Computed values

According to DFT-HSE06, a Si_{Ga}-Si_{Ga} pair in cubic gallium phosphide (lowest-energy structure taken separately for each charge) (remark: a charge isn't stable at this strain; not checked against measurements) has a transition level above the valence band top at +2% biaxial strain in the (001) plane in the most favourable orientation (+1/0) of 1.987 eV.